Formula, Space group, Case, Method, Remark, Result
orthorhombic TiPo2O6, Aea2, -, HSE06, -, V/N 13.2 A^3/atom
monoclinic Ga2OF4, P21/c, temperature: 300, Boltzmann equation in the hybrid HSE06, -, "Tr(κph)/3 at 300 K at the HSE06 level 3.8 W m⁻¹ K⁻¹; LTC in the most thermally resistive direction at 300 K from the phonon Boltzmann equation at the HSE06 level 2.53 W m⁻¹ K⁻¹; ratio of κL along the most conductive direction to that along the least conductive at 300 K (Boltzmann transport, HSE06) 1.91; mean fractional phonon linewidth ⟨Γ/ω⟩ at T = 300 K from HSE06 2.6 %; κC/(κP + κC) at 300 K (phonon BTE, HSE06) 16.00 %"
LiBiTe2, I41/amd, (112) surface, r2SCAN+rVV10, -, E_surf 0.37 J m-2
Pr3YN4, I-43m, -, HSE06, 4f levels left out, computed band-gap energy 0.62 eV